First-principles data

| compound | symmetry | system | theory | remark | E_form [eV/atom] |
|---|---|---|---|---|---|
| Ru2HfSb2 | I4/mmm, no. 139 | - | HSE06 | - | -0.1 |
| CdAu2SiSeS2Te | Cm, no. 8 | - | TPSS | doubtful: it includes the strain energy of another functional's geometry | -0.2 |
| Al5Sn | Cmmm | - | PBEsol | - | 0.1 |
| AuPd | P-3m1, no. 164 | - | HSE06 | - | 0.0 |
| Ta2TiWSi4 | Pmm2 | - | PBEsol | - | -0.3 |
| AlV6Ge | Amm2, no. 38 | - | LDA | - | -0.2 |
| LiRh2Zr | P4/mmm, no. 123 | - | TM | - | -0.5 |
| GaAlCu2O4 | P-6m2, no. 187 | 2/2 superlattice | PBEsol | - | -1.8 |
| Li3Ta2NbO9 | Cmmm | - | SevenNet-l3i5 (machine-learned potential) | - | -2.5 |
| Sn2CuAs3 | Cc, no. 9 | - | PBEsol | - | 0.0 |
| In2LuKBr6 | R3, no. 146 | - | PET-OMat-S (machine-learned potential) | - | -1.5 |
| LiRbSe | P4/nmm, no. 129 | - | PET-OMAD-S (machine-learned potential) | - | -1.2 |
| SrCaAgSb | F-43m | - | HSE06 | - | -0.7 |
| FeGe2 | Fmmm | - | PBEsol | - | -0.2 |
| Li2GaBS4 | I-4 | - | HSE06 | - | -1.0 |
| ZnPt2LaSi2 | P-3m1, no. 164 | - | PBEsol | - | -0.9 |
| Cs3Fr3H2F4 | C2/m, no. 12 | - | r²SCAN+D3(BJ)-ATM | doubtful: it includes the strain energy of another functional's geometry | -2.0 |
| TiK2Cs2Te4 | C222, no. 21 | - | PBEsol | - | -0.9 |
| Ga2Ni3W | P4/mmm, no. 123 | - | HSE06 | doubtful: it includes the strain energy of another functional's geometry | -0.2 |
| KGeNO | Pmmn, no. 59 | - | r2SCAN | - | -0.7 |
| Rh2TiHfBa2Sb4 | C222, no. 21 | - | PBEsol | - | -0.7 |
| LaFBrI | R3m, no. 160 | - | r²SCAN+rVV10 | doubtful: it includes the strain energy of another functional's geometry | -3.1 |
| GaZnTaHf | I-4m2, no. 119 | - | MS-B86bl | - | -0.2 |
| Sn2PtS3Te3 | P3m1 | - | r²SCAN-L | doubtful: it includes the strain energy of another functional's geometry | -0.3 |